First-principles data

According to HSE06, RbScIn2Cl6 (space group R3) has a computed E_g of 4.3 eV.
At the PBEsol level, monoclinic Li2CaCd2Te4 (space group C2/m) shows a formation energy from the elements of -0.8 eV atom⁻¹.
At the HSE06 level, monoclinic VSn3S5Se3 (space group Pm) shows a computed E_g of 0.0 eV.
According to r2SCAN+SOC, SrMgAu2Si2 (space group P-3m1) has a formation energy from the elements of -0.5 eV atom⁻¹.